Computed values

Task: estimate the DFT-r2SCAN result for the (100) surface of CuInSn (space group P4/nmm) (11.2 Å film).
Answer: E_vac − E_F 4.3 eV

Task: estimate the MS-B86bl result for a (110) film of BaGa2Al4 (about 9 Å thick (on the ordered crystal's own axes)).
Answer: E_vac − E_F 3.8 eV

Q: What does HSEsol give for the (100) surface of SrCuGaSi2 (space group I-4m2) (8.5 Å film)?
A: The E_vac − E_F is 3.6 eV.

Q: What does HLE17 give for the (100) facet of SrHfIr2Al (space group I-4m2, no. 119) (12.7 Å film)?
A: The E_vac − E_F is 4.0 eV.